DFT results

| Crystal | Case | Method | Result |
|---|---|---|---|
| CH3CH(CH3)OH(ads) → CH3CH(CH2)OH(ads) + H(ads) on Ir(111) at a F precoverage of 11.6 nm⁻² | slab area 1.03 × 10⁻¹⁴ cm² per cell | rev-vdW-DF2 | transition-state C–H bond length for the bond being broken 1.59 Å; magnitude of the imaginary frequency at the transition state in the rigid-slab approximation 801 cm-1; Q_ads^TS (Bader, net) 0.44 e; change in forward activation energy on including zero-point energy -0.11 eV |
| reaction Ru(chd)(CO)3* → Ru(cyclo[CH2CHCHCHCHCH])(CO)3* + H* on Ru(0001) | chd: 1,3-cyclohexadiene | rev-vdW-DF2 | transition-state C–H bond length for the bond being broken 1.42 Å; magnitude of the imaginary frequency at the transition state in the rigid-slab approximation 760 cm-1; Q_ads^TS (Bader, net) -1.11 e; change in forward activation energy on including zero-point energy -0.24 eV |
| step in which adsorbed (CH3)2NNH2 and adsorbed O react to give adsorbed CH3N(CH2)NH2 and adsorbed OH on Mo(110) | - | rev-vdW-DF2 | transition-state C–H bond length for the bond being broken 1.51 Å; H–O distance in the transition state, forming bond 1.17 Å; magnitude of the imaginary frequency at the transition state in the rigid-slab approximation 1092 cm-1; Q_ads^TS (Bader, net) -1.07 e; change in forward activation energy on including zero-point energy -0.14 eV |
| surface reaction CH3NCH2_ads → CH3NCH_ads + H_ads on NiSi(010) terminated by both Ni and Si atoms (axis convention b < a < c) | - | rev-vdW-DF2 | transition-state C–H bond length for the bond being broken 1.59 Å; magnitude of the imaginary frequency at the transition state in the rigid-slab approximation 901 cm-1; Q_ads^TS (Bader, net) -1.23 e; change in forward activation energy on including zero-point energy -0.20 eV |
| surface dissociation step CH3C(CH2)CH2* + * → CH3C(CH)CH2* + H* on Al/Ni-terminated NiAl(110) | - | rev-vdW-DF2 | transition-state C–H bond length for the bond being broken 1.78 Å; magnitude of the imaginary frequency at the transition state in the rigid-slab approximation 694 cm-1; Q_ads^TS (Bader, net) -1.23 e; change in forward activation energy on including zero-point energy -0.17 eV |
| CH3CH2CH2CH3(ads) → CH3CH2CH2CH2(ads) + H(ads) on Al-terminated RuAl(100) | - | rev-vdW-DF2 | transition-state C–H bond length for the bond being broken 1.53 Å; magnitude of the imaginary frequency at the transition state in the rigid-slab approximation 1339 cm-1; Q_ads^TS (Bader, net) -0.68 e; change in forward activation energy on including zero-point energy -0.18 eV |
| reaction cod* → cyclo[CCH2CH2CHCHCH2CH2CH]* + H* on Rh(211) | cod: 1,5-cyclooctadiene | rev-vdW-DF2 | transition-state C–H bond length for the bond being broken 1.57 Å; magnitude of the imaginary frequency at the transition state in the rigid-slab approximation 739 cm-1; Q_ads^TS (Bader, net) -0.21 e; change in forward activation energy on including zero-point energy -0.17 eV |
| dissociation of adsorbed CHCHCCHCH into adsorbed CHCHCCHC and H on Ni(111) | - | rev-vdW-DF2 | transition-state C–H bond length for the bond being broken 1.79 Å; magnitude of the imaginary frequency at the transition state in the rigid-slab approximation 703 cm-1; Q_ads^TS (Bader, net) -1.04 e; change in forward activation energy on including zero-point energy -0.13 eV |
| CH3O(ads) → HCHO(ads) + H(ads) on Si-terminated NbSi2(10-12) | - | rev-vdW-DF2 | transition-state C–H bond length for the bond being broken 1.65 Å; magnitude of the imaginary frequency at the transition state in the rigid-slab approximation 800 cm-1; Q_ads^TS (Bader, net) -1.13 e; change in forward activation energy on including zero-point energy -0.18 eV |
| reaction Ta(N(CH3)2)5* → Ta(CH3NCH2)(N(CH3)2)4* + H* on N-terminated ε-TaN(10-11) | - | rev-vdW-DF2 | transition-state C–H bond length for the bond being broken 1.41 Å; magnitude of the imaginary frequency at the transition state in the rigid-slab approximation 1026 cm-1; Q_ads^TS (Bader, net) -0.48 e; change in forward activation energy on including zero-point energy -0.16 eV |
| cyclo[CH(O)CHCHCHCH](ads) + O(ads) → cyclo[CCHCH(O)CHCH](ads) + OH(ads) on W(110) | - | rev-vdW-DF2 | transition-state C–H bond length for the bond being broken 1.60 Å; H–O distance in the transition state, forming bond 1.20 Å; magnitude of the imaginary frequency at the transition state in the rigid-slab approximation 1360 cm-1; Q_ads^TS (Bader, net) -2.67 e; change in forward activation energy on including zero-point energy -0.14 eV |
| the reaction CH3NH2* → CH2NH2* + H* on Co/Si-terminated CoSi2(110) | - | rev-vdW-DF2 | transition-state C–H bond length for the bond being broken 1.54 Å; magnitude of the imaginary frequency at the transition state in the rigid-slab approximation 840 cm-1; Q_ads^TS (Bader, net) -0.36 e; change in forward activation energy on including zero-point energy -0.15 eV |
| surface dissociation step CH3N(CH2)CH3* + * → CH3N(CH)CH3* + H* on Al/Rh-terminated RhAl(110) | - | rev-vdW-DF2 | transition-state C–H bond length for the bond being broken 1.67 Å; magnitude of the imaginary frequency at the transition state in the rigid-slab approximation 775 cm-1; Q_ads^TS (Bader, net) -0.51 e; change in forward activation energy on including zero-point energy -0.16 eV |
| dissociation of adsorbed CH3N(C)CH3 into adsorbed CH3N(C)CH2 and H on Co(0001) | - | rev-vdW-DF2 | transition-state C–H bond length for the bond being broken 1.54 Å; magnitude of the imaginary frequency at the transition state in the rigid-slab approximation 993 cm-1; Q_ads^TS (Bader, net) -0.55 e; change in forward activation energy on including zero-point energy -0.16 eV |
| CH3CH2CH2CH2(ads) → CH3CH2CH2CH(ads) + H(ads) on Si-terminated Mo3Si(110) | - | rev-vdW-DF2 | transition-state C–H bond length for the bond being broken 1.79 Å; magnitude of the imaginary frequency at the transition state in the rigid-slab approximation 817 cm-1; Q_ads^TS (Bader, net) -0.96 e; change in forward activation energy on including zero-point energy -0.14 eV |